Calculated properties

r²SCAN predicts that Ag1 Al2 Y4 Zn1 (space group No. 166) has a resistivity times mean free path along worst axis of 20.6 ×10⁻¹⁶ Ω m². r²SCAN predicts that Fe2Pd6Ga (space group Fmmm) has a resistivity times mean free path along worst axis of 14.7 ×10⁻¹⁶ Ω m² and a spin polarisation of current of 64 %.